DFT results

## AgAl(11$\bar{2}$0) (space group #166), film 5.8 angstroms in thickness
PBE+D3(BJ) results
remark: doubtful: it includes the strain energy of another functional's geometry
surface energy: 1.34 J/m2

## CoAgCu (space group I4mm), (110) surface, 3.7 Å film
LDA results
surface energy: 1.70 J/m2

## TiPdSi$_{2}$(100) (space group #31), film 3.9 angstroms in thickness
WC results
remark: doubtful: it includes the strain energy of another functional's geometry
surface energy: 1.43 J/m2

## InGa$_{2}$Al$_{2}$P$_{5}$(11$\bar{2}$0) (space group #160), film 5.9 angstroms in thickness
vdW-DF2 results
remark: doubtful: it includes the strain energy of another functional's geometry
surface energy: 0.83 J/m2

## rock-salt InN (space group Fm-3m), (001) surface, 9.3 Å film
CHGNet 0.3.0 (machine-learned potential) results
surface energy: 0.20 J/m2

## Cu$_{2}$TlTe$_{2}$(101) (space group #139), film 11.7 angstroms in thickness
SevenNet-0 (machine-learned potential) results
surface energy: 0.14 J/m2

## InGa$_{2}$Sb$_{2}$Bi(11$\bar{2}$0) (space group #156), film 8.9 angstroms in thickness
PBEsol results
surface energy: 0.44 J/m2

## M'-LuTaO4 (space group P2/c), (010) surface, 5.4 Å film
PBE results
remark: doubtful: it includes the strain energy of another functional's geometry
surface energy: 0.51 J/m2

## SrCaSbI(110) (space group #123), film 6.6 angstroms in thickness
WC results
remark: doubtful: it includes the strain energy of another functional's geometry
surface energy: 0.26 J/m2

## In2AlP3 (space group P-3m1), (10-10) surface, 13.2 Å film
PBE results
surface energy: 0.46 J/m2

## PtCu$_{2}$(100) (space group #139), film 6.9 angstroms in thickness
PBEsol results
surface energy: 2.10 J/m2

## PtNiGeSi(100) (space group #31), film 5.3 angstroms in thickness
PBEsol results
surface energy: 1.69 J/m2